| compound | symmetry | method | result |
|---|---|---|---|
| Ba3In2P4 | C2/c | r²SCAN+rVV10 | average partial charge on barium by Bader partitioning 1.37 e; average partial charge on indium by Bader partitioning 0.80 e; average partial charge on phosphorus by Bader partitioning -1.43 e |
| ZrZnAl | Imma | r²SCAN | elastic constant C11 231 GPa; elastic constant C12 68.2 GPa; elastic constant C13 67.5 GPa; elastic constant C22 232 GPa; elastic constant C23 41.9 GPa; elastic constant C33 242 GPa |
| Ba2CrHO3 | Immm | r²SCAN shifted to the HSE06 gap | long-wavelength index of refraction 2.09; electronic contribution to the dielectric constant 4.37; n at 589 nm 2.17; long-wavelength birefringence 0.133; Δn(589 nm) 0.204; direct absorption edge (α = 1 μm⁻¹) 3.22 eV |
| LaIrPdGe2 | P4/nmm | r²SCAN | density of states at the Fermi energy 0.38 per eV per atom |